## TaW (Cmmm)
DFT (PBE) results
density of states within about 0.2 eV of the Fermi level: 0.758 states/eV per atom
mean Fermi velocity: 6.265 10⁵ m/s

## MgCdH$_3$F (Amm2)
PET-MAD-S 1.6 (machine-learned potential) results
energy of formation: -0.8 eV/atom

## ordered In$_{1.5}$Ga$_{0.5}$O$_3$ (R$\bar{3}$), ordered, space group R$\bar{3}$, 12% unlike pairs
WC results
remark: doubtful: it includes the strain energy of another functional's geometry
energy of formation: -1.7 eV/atom

## Zr3Ta2Si3 (P63/mcm)
r2SCAN meta-GGA results
volume: 18 Å³/atom